compound & system & theory & remark & result \\
\hline
interstitial H near the interfaces of the ZrO2/SiO2/Si(001) structure & 0.7 Å into the amorphous SiO2 from interface 2, the first interface of SiO2 with ZrO2, bonded to 1 O at charge +1, bonded to 1 Zr at charge -1, Fermi level at the VBM of Si, against H2 molecules & HISS & one site in one model; the H stays a proton, with its electrons on the stack's own atoms; not checked against measurements & formation energy (charge 0) 2.14 eV \\
atomic Ta adsorbed on Al-terminated Al3Ta(110) precovered with 17.2 Al per nm² & 1.4 nm² cell & RPBE//rev-vdW-DF2 & the same calculation in rev-vdW-DF2 missed its lab check on clean surfaces; the surface itself rearranges; an adsorbed state may be short-lived & formation energy (against Ta(s)) 2.15 eV; change in adsorption energy from the clean surface (positive if weaker) 0.12 eV \\
Ru(C2H4)Cl3(ads) on RuAl(110) with Al/Ru termination & - & r2SCAN+rVV10//rev-vdW-DF2 & the same calculation in rev-vdW-DF2 missed its lab check; the slab's lower magnetic state isn't used & formation energy (against Ru(s), CH4(g), HCl(g) and H2(g)) -1.71 eV \\
adsorbed Al(CH2CHCH2)I on Al-terminated Ni2Al3(10-11) & - & rev-vdW-DF2 & this method missed its lab check; some starts fell apart, so it may be short-lived & formation energy (against Al(s), CH4(g), HI(g) and H2(g)) 0.02 eV \\